DFT results

r2SCAN+rVV10 run on clean NiAl(110), Mo atom (bonded to 5 Cl, and to Ni of the surface) of intact adsorbed MoCl5, θ = 1.08 nm⁻² (remark: may be in another magnetic state) finished: smallest bonded Mo–Cl distance = 2.34 angstrom, max. Mo-Cl bond distance = 2.49 angstrom, d(Mo–Ni_surf) = 2.61 angstrom, height relative to the topmost heavy atom of the surface before adsorption = 2.4 angstrom
r2SCAN+rVV10 run on clean Al(111), Mo atom (in Cl3Mo; bonded to 3 Cl, and to 7 Al of the surface) of the adsorbed product of the step MoCl4* → MoCl3* + Cl* (earlier: MoCl5 dissociates at its bond to Cl), θ = 0.91 nm⁻² (remark: the product may have lower forms) finished: smallest bonded Mo–Cl distance = 2.63 angstrom, max. Mo-Cl bond distance = 2.70 angstrom, shortest Mo–Al bond length to the surface = 2.60 angstrom, longest Mo–Al(surf) bond length = 2.82 angstrom, height relative to the topmost heavy atom of the surface before adsorption = 1.3 angstrom
r2SCAN+rVV10 run on Ru(0001), with a quarter layer of O in hcp hollows (2×2), Mo atom (bonded to 5 Cl, and to O of the surface) of intact adsorbed MoCl5, coverage 0.99 per nm² (remark: at best metastable, as a reacted form is lower) finished: smallest bonded Mo–Cl distance = 2.31 angstrom, max. Mo-Cl bond distance = 2.63 angstrom, d(Mo–O_surf) = 2.06 angstrom, height relative to the topmost heavy atom of the surface before adsorption = 1.6 angstrom
r2SCAN+rVV10 run on α-cristobalite SiO₂(101) surface with 4.9 single silanol groups per nm², Mo atom (in Cl4Mo; bonded to 4 Cl, and to O of the surface) of the adsorbed product of the step O-H* + MoCl5 → O-MoCl4* + HCl, θ = 0.61 nm⁻² (remark: the product may have lower forms) finished: smallest bonded Mo–Cl distance = 2.25 angstrom, max. Mo-Cl bond distance = 2.39 angstrom, d(Mo–O_surf) = 1.79 angstrom, height relative to the topmost heavy atom of the surface before adsorption = 1.4 angstrom